Calculations on the close-packed steps, alternately of type A and type B, between (0001) terraces of hexagonal Ru [P6_3/mmc] (unreconstructed monatomic steps, vicinal (01-14) surface, terrace width 4.7 Å, averaged over the two alternating steps) with DFT (PBEsol) (remark: such dipoles came out smaller than the few measured ones) yield a step-induced dipole moment μ per edge repeat (μ > 0 lowers the work function) of 0.187 D.

Calculations on dissociative electron ionisation of an isolated MoBr3 molecule giving neutral MoBr2, Br⁺ and 2 outgoing electrons with PBE0-D3(BJ)//ωB97X-D3(BJ) (remark: not checked against measurements) yield a reaction threshold energy from thermochemistry at 0 K of 15.08 eV.

With r2SCAN+rVV10 on rescaled rev-vdW-DF2 geometries, we obtain for Hf in place of one Ni atom 4.4 Å below the Ni-terminated δ-Ni2Si(100) surface (axes b < a < c) (remark: the same calculation in rev-vdW-DF2 missed its lab check on pure metals; the clean slab may be magnetic) a ΔE for host + Hf(s) → host with Hf replacing one Ni + Ni(s, ferromagnetic) of 0.67 eV.

With DFT (PBEsol), we obtain for substitutional P on the Ir site at the 1/2⟨110⟩ edge dislocation in cubic Ir [Fm-3m] (b = 1/2⟨110⟩, line direction ⟨112⟩, slip plane (111), defect spacing of 9.4 Å along the line) a shortest interatomic distance to P in the bulk crystal of 2.48 Å and a Löwdin partial charge of P in bulk material of -0.08 e.